Computed values

WMoCr (space group P4/nmm, No. 129), (100) facet, film thickness 4.6 Å by DFT (LDA) (remark: doubtful) -> density of states N(E) averaged over approximately EF ± 0.2 eV 1.163 states/eV per atom
Rb2PdF6 (space group Fm-3m, No. 225), (111) facet, film thickness 14.8 Å by r2SCAN+D3(BJ)-ATM -> ionization energy 7.4 eV
Ag2In, (001) film, about 12 Å thick ({0001} on the underlying hexagonal axes), with Au for the outermost In by DFT-r2SCAN -> E_vac − EF 4.7 eV
Co4Cu (space group R-3m), (10-11) surface, 8.5 Å film by DFT-PBEsol -> calculated bandgap energy 0.0 eV
AuGa (space group Pnma, No. 62), (100) facet, film thickness 6.1 Å by PET-OMat-S (machine-learned potential) -> surface formation energy 0.6 J/m²
Ca2IrAgC (space group P4/mmm, No. 123), neutral interstitial Xe, 30-atom supercell by DFT-r2SCAN -> density of states N(E) averaged over approximately EF ± 0.4 eV 0.318 states/eV per atom
Pb3CdS2Se2 (space group R-3m, No. 166), (10-10) facet, film thickness 3.6 Å by r2SCAN+rVV10 -> ionization energy 4.5 eV
Sr2RuTlO6 (space group C2/m, No. 12), La atom occupying a Sr lattice site, 1 in every 6 substituted by DFT-r2SCAN (remark: not the ground state) -> calculated ε(lowest unoccupied) − ε(highest occupied) 0.000 eV